Computed values

## H2 on Si-terminated HfSi(210) (b < c < a setting)
detailed balance with unit sticking on r²SCAN+rVV10//rev-vdW-DF2 results
remark: the same calculation in rev-vdW-DF2 missed its lab check on binding energies
log10 k_des(200 °C) in s⁻¹: 10.4
log10 k_des(300 °C) in s⁻¹: 11.1
log10 k_des(400 °C) in s⁻¹: 11.5

## an O vacancy near the interface of orthorhombic Hf0.5Zr0.5O2(100) on amorphous SiO2, 1.8 Å into the orthorhombic Hf0.5Zr0.5O2 from interface 1, total charge +1, reaction: H in the O vacancy → the vacancy + H on a nearby anion
HSE06 + transition-state theory with a kT/h prefactor results
remark: one path at one site in one model; not checked against measurements
log10 of the ZPE-corrected forward rate constant in s⁻¹ at 125 °C: -25.1
log10 of the ZPE-corrected forward rate constant in s⁻¹ at 400 °C: -9.4
base-10 logarithm of the reverse rate constant (s⁻¹) including zero-point energy at 125 °C: 10.3
base-10 logarithm of the reverse rate constant (s⁻¹) including zero-point energy at 400 °C: 11.6

## W (110), bare, reaction HfI4 → HfI3* + I* at a full inhibitor layer of ethanol (bound by EtOH → C2H5O* + ½ H2; 6.7 per nm²), less one molecule per cell,, 1.48 nm² cell, gas at 10 Pa
transition-state theory on rev-vdW-DF2//r²SCAN+rVV10 results
remark: not checked against measurements; a lower path may exist; from a constrained structure, not a true saddle; the inhibitors move aside, over an unknown barrier; the reference layer relaxed to a lower form; the top may be a constrained point on the way into the layer; with estimated vibrations
Arrhenius activation energy for reaction from the adsorbed state (250 °C): 0.60 eV
log10 of the rate constant from the adsorbed state in s⁻¹ at 250 °C: 7.2
log10 of the back-reaction rate constant in s⁻¹ at 250 °C: 11.0
log10(r_fwd / s⁻¹) per site at 250 °C, reverse reaction neglected: -3.4

## Ru(0001) with adsorbed H2
detailed balance with unit sticking on r²SCAN+rVV10//rev-vdW-DF2 results
remark: the same calculation in rev-vdW-DF2 missed its lab check on binding energies
log10 k_des(200 °C) in s⁻¹: 7.3
log10 k_des(300 °C) in s⁻¹: 8.5
log10 k_des(400 °C) in s⁻¹: 9.3

## a-HfO2 between two TiN(001) contacts (5.2 extra O/nm²), Hf atom (bonded to 7 O at 2.02 to 2.32 Å; 3.1 Å from the defect's centre; 3.1 Å into the amorphous HfO2 from the electrode's outer plane) at Al on N's site (0.7 Å outside the electrode's outer plane) in a stack
r²SCAN results
remark: one small model of the interface; the stack has a lower, rebuilt form; includes a wider rearrangement of the stack; atoms move off their sites
ground-state QTAIM charge of Hf: 2.72 e
core-hole-induced increase in on-site electron occupation for bands within about 1 eV of E_F: 0.29

## Y-substituted rutile TiO2 (8-f.u. supercell, 2 Y_Ti, 1 oxygen vacancy), lowest arrangement found, (001) film at +2% biaxial strain, space group Imm2, the ideal rutile cell's axes a ≤ b
PBEsol on r²SCAN+rVV10 geometries results
remark: not checked against measurements
avg. O Born effective charge (BEC, aa component): -2.58 e
⟨Z*_bb⟩ of O: -2.58 e
average c-axis Born charge of oxygen: -3.01 e

## tetragonal Nb3Si (space group I-4, tetragonal), r2SCAN structure
LAK + Boltzmann transport with a constant relaxation time results
remark: the same calculation in r2SCAN missed its lab check on Hall coefficients for a constant mean free path; a component's sign depends on the scattering that is assumed
ordinary low-field Hall coefficient R_H for B ∥ a at 295 K (negative for electrons): -4.48 ×10⁻¹⁰ m³/C
low-field ordinary Hall coeff. (295 K, B ∥ c, n-type negative): 6.78 ×10⁻¹⁰ m³/C
ordinary Hall coefficient R_0 in the weak-field limit at 295 K, averaged over directions (negative for electron-like carriers): -0.729 ×10⁻¹⁰ m³/C

## the gas-phase reaction MnCp(CO)2(PEt3) → MnCp(CO)2 + PEt3
a collision-limit estimate on CCSD(T)//PBE0-D3(BJ) results
remark: not checked against measurements; a ground state's spin is unsure
upper-limit estimate of log10(k_∞ / s⁻¹) at T = 200 °C: -5.7
upper-limit estimate of log10(k_∞ / s⁻¹) at T = 300 °C: -0.9
upper-limit estimate of log10(k_∞ / s⁻¹) at T = 400 °C: 2.4

## gas-phase dissociation Te(iPr)2 → Te(iPr) + iPr
PBE0-D3(BJ)//ωB97X-D3(BJ) results
remark: not checked against measurements; a structure keeps a stray imaginary mode
bond strength (BDE, 0 K): 1.98 eV

## cubic In2PdLi (space group Fm-3m, cubic)
GGA-PBEsol results
remark: not checked against measurements
ρ₀λ figure of merit in the constant-mean-free-path approximation: 12.1 ×10⁻¹⁶ Ω m²

## TiOCl⁺ formation from gas-phase TiOCl2 (e⁻ + TiOCl2 → TiOCl⁺ + Cl + 2e⁻)
CCSD(T)//ωB97X-D3(BJ) results
remark: not checked against measurements; some of this molecule's thresholds have a large triples correction
E_th (thermochemical, 0 K): 12.60 eV

## near-interface H interstitial in GeO2/Ge(001), 1.7 Å into the amorphous GeO2 from interface 1, bonded to 1 O at charge +1, bonded to 1 H at charge -1
r²SCAN results
remark: one site in one model; one charge is only metastable; the H stays a proton, with its electrons on the stack's own atoms; the same calculation in HSE06 missed its lab check
trap energy E_T − E_V for the +1/0 transition, referenced to the Ge valence band: 0.45 eV

## first transition state in the aqueous cleavage of the Si-N bond of Si(NH2)2F-NHSiH3 (a cluster model of silicon nitride) by HF with HCl, 3 further explicit waters, etchant at 1 mol/L, its parts already together, associative path; at this point: Si-F forms and H transfer
B3LYP-D4/C-PCM results
silicon–nitrogen separation along the bond to the leaving group: 1.689 Å
magnitude of the imaginary frequency ν‡: 133 cm-1
Si-F distance (forming bond): 2.560 Å
∠(incoming group···central atom–leaving group): 80 deg

## amorphous InGaZnO4 cooled from the melt at 270 K/ps, O atom (bonded to 1 In and 2 Ga; to 2 In and 2 Ga without the defect; 3.65 Å from the defect) at interstitial H (charge -1; as a hydroxyl; nearest metals Ga at 2.6 Å, Zn at 2.6 Å, Ga at 2.7 Å, Zn at 2.7 Å and In at 3.0 Å)
LAK on r²SCAN geometries results
remark: such values missed their lab check; a learned potential made the glass; it may ionize in a larger cell; metals trap two of the electrons, and in HSE06 such forms are almost never as stable as charge +1; includes a lasting rearrangement of the glass
¹⁷O C_Q: 5.44 MHz

## (10-10) slab in vacuum with 6 cation layers cleaved from bulk wurtzite GaN (space group P6_3mc), 2×1 cell, with 2 HF taken up on each face per 33 Å² cell
r²SCAN+rVV10 results
remark: not checked against measurements
mean cation–fluorine bond length for 1-fold coordinated surface fluorine: 1.78 Å
mean q_Bader of surface F bound to 1 cation: -0.74 e
average bond length d_avg of surface N coordinated to 4 metal atoms: 1.94 Å
average q_Bader of surface N bound to 4 cations: -1.62 e
average bond length of surface NH bridging 3 metal atoms: 1.95 Å
average Bader charge per surface NH group with 3 cation neighbors: -1.04 e

## wurtzite AlN co-doped with Ca (16.7% of cation sites) and Si (16.7% of cation sites), stress-free, one quasi-random Al32Ca8Si8N48 cell, single domain
r²SCAN+rVV10 results
remark: not checked against measurements
piezoelectric stress constant e31: -0.58 C m⁻²
piezoelectric stress constant e15: -0.36 C m⁻²
effective e31 of a clamped film: -0.94 C m⁻²

## CHC-covered N/Ti-terminated TiN(100), 1.07 nm² cell
RPBE//rev-vdW-DF2 results
remark: not checked against measurements; the surface itself rearranges
mean reaction energy per adsorbate for forming the adlayer from CH4(g) and H2(g), at 5.6 nm⁻²: 4.81 eV
mean reaction energy per adsorbate for forming the adlayer from CH4(g) and H2(g), at 7.5 nm⁻²: 4.91 eV
mean reaction energy per adsorbate for forming the adlayer from CH4(g) and H2(g), at 9.3 nm⁻²: 5.13 eV

## slab model of the monoclinic ZrO2 (010) surface (P21/c, free-standing, 6 cation layers), at -3% biaxial strain, bare
HSE06 on r²SCAN+rVV10 geometries results
remark: not checked against measurements; the k-mesh can miss a band edge
mean electron affinity χ of the two faces, referenced to the bulk conduction band minimum: 3.68 eV

## gas-phase ion-pair formation e⁻ + TeCl(OMe) → Te(OMe)⁺ + Cl⁻ + e⁻
CCSD(T)//ωB97X-D3(BJ) results
remark: not checked against measurements
E_th (thermochemical, 0 K): 7.51 eV

## bare (0001)-oriented cobalt surface, ordered monolayer of the alkyne C10H18 (R-C≡CH → RCC* + ½ H2, R = octyl)
optB88-vdW on rev-vdW-DF2 geometries results
remark: not checked against measurements; a small difference, which magnifies errors
reaction energy ΔE_r per molecule inserted into the monolayer (from 3.81 to 4.76 molecules/nm², negative if downhill): -2.9 eV
reaction energy ΔE_r per molecule inserted into the monolayer (from 4.76 to 5.44 molecules/nm², negative if downhill): -1.9 eV

## fcc copper, He_i migration, path: the lowest for long-range travel
r²SCAN results
remark: the same calculation in PBEsol missed its lab check
lowest principal component of the activation elastic dipole tensor, transition state minus the orientation average of the ground state (positive if the crystal expands): -1.9 eV
intermediate principal value of the saddle-point elastic dipole tensor relative to the orientation-averaged ground state (positive = expansive): 0.5 eV
maximum eigenvalue of the elastic dipole difference P_saddle − ⟨P_gs⟩, with ⟨ ⟩ the average over orientations (positive = expansive): 0.5 eV

## a-SiO2 (4.1 Si-CH3/nm²), Cl atom (bonded to Hf; Cl-Hf 2.40 Å; one of 2 alike) of intact adsorbed HfCl4, coverage 0.69 per nm²
r²SCAN ΔSCF on r²SCAN+rVV10 geometries results
remark: not checked against measurements; one small patch, and a learned potential made the glass; at best metastable, as a reacted form is lower
Cl 2p3/2 CLS vs. Hf-bonded Cl in gas-phase HfCl4: -2.93 eV
Cl 2p3/2 CLS in the initial-state approximation, relative to Cl bonded to Hf in isolated HfCl4 molecules: -2.12 eV
final-state contribution to the Cl 2p3/2 core-level shift relative to Cl bonded to Hf in gas-phase HfCl4: -0.81 eV

## isolated neutral Cr–Os atom pair, lowest electronic state found, relative to the separate atoms
scalar-relativistic ωB97M-V results
remark: not checked against measurements; lacks spin-orbit coupling, which matters here
interaction energy at a separation of 1 Å: 129.3 eV
interaction energy at a separation of 1.1 Å: 75.78 eV
interaction energy at a separation of 1.2 Å: 43.48 eV
interaction energy at a separation of 1.3 Å: 24.14 eV
interaction energy at a separation of 1.4 Å: 12.89 eV
interaction energy at a separation of 1.5 Å: 6.268 eV

## hexagonal Al9Ni2Sr (space group P6/mmm, hexagonal), r2SCAN structure
r²SCAN + Boltzmann transport with a constant mean free path results
remark: not checked against measurements
orbital contribution to the transverse MR ratio (3-axis avg., B·λ = 100 T·nm): 2.0 %
orbital contribution to the transverse MR ratio (3-axis avg., B·λ = 1000 T·nm): 53 %
orbital LMR at B × MFP = 100 T nm (mean of three axes): 0.81 %
orbital LMR at B × MFP = 1000 T nm (mean of three axes): 16 %

## zinc-blende gallium monophosphide, interstitial H atom (H_i), charge 0, spin 1/2, about C3v symmetry, nucleus: Ga with 4 P at 2.36 Å, 3.87 Å from the atom with the most spin, mean of 3 alike
PBEsol on HSE06 geometries results
remark: this charge is never the stable one
local spin population from Voronoi analysis: 0.015 electrons

## PtCl2 adsorbed on Si-terminated PtSi(011) (axes b < a < c)
detailed balance with unit sticking on optB88-vdW//rev-vdW-DF2 results
remark: the same calculation in rev-vdW-DF2 missed its lab check on binding energies
log10 k_des(200 °C) in s⁻¹: -29.2
log10 k_des(300 °C) in s⁻¹: -21.3
log10 k_des(400 °C) in s⁻¹: -15.8

## the gas-phase ion-pair formation e⁻ + ScCl3(NH3) → ScCl3⁻ + NH3⁺ + e⁻
r²SCAN-D4//ωB97X-D3(BJ) results
remark: not checked against measurements
E_th (thermochemical, 0 K): 9.65 eV

## Ta (space group Im-3m), H migration by the interstitial mechanism, path: the lowest for long-range travel
GGA-PBEsol results
barrier height for migration: 0.18 eV

## diamond cubic elemental silicon, complex formed by N at a substitutional site and an interstitial N atom (N_Si–N_i), charge 0, C2 symmetry, local vibrational mode: the 3rd highest of 4, shared by the defect's N and N
HSE06 at r²SCAN's lattice results
harmonic frequency calculated in the 64-atom host supercell with one k-point: 734 cm-1

## amorphous HfO2 surface with an OH density of 6.7 nm⁻², tetrakis(tert-butoxo)hafnium adsorbed on a full inhibitor layer of aniline (bound by aniline + OH* → C6H6N* + H2O; 4.2 per nm²), 1.19 nm² cell
transition-state theory on optB88-vdW//r²SCAN+rVV10 results
remark: not checked against measurements; crowded by its periodic images; one patch of a glass that a learned potential made; with estimated vibrations
Arrhenius E_des for intact molecular desorption at 250 °C: 1.30 eV
log10 k_des (k_des in s⁻¹) for desorption of the intact molecule at 150 °C: 5.3
log10 k_des (k_des in s⁻¹) for desorption of the intact molecule at 250 °C: 8.3
log10 k_des (k_des in s⁻¹) for desorption of the intact molecule at 350 °C: 10.3

## a-Si2N2O (NH2: 1.7 nm⁻², OH: 3.4 nm⁻², NH: 3.4 nm⁻²), reaction Mo(CO)6 → Mo(CO)5* + CO, 1.18 nm² cell
ωB97M-V//r²SCAN+rVV10 results
remark: r2SCAN+rVV10 missed its lab check on barriers; its edge-sharing tetrahedra may be unusually reactive; one patch of a glass that a learned potential made; the slab has a lower form
ΔE‡ (from the adsorbed state): 1.22 eV
transition-state energy relative to the separated reactants: 0.54 eV

## the gas-phase reaction In(OH)2 → In(OH) + OH
a collision-limit estimate on CCSD(T)//PBE0-D3(BJ) results
remark: not checked against measurements
upper-limit estimate of log10(k_∞ / s⁻¹) at T = 200 °C: -0.9
upper-limit estimate of log10(k_∞ / s⁻¹) at T = 300 °C: 2.2
upper-limit estimate of log10(k_∞ / s⁻¹) at T = 400 °C: 4.3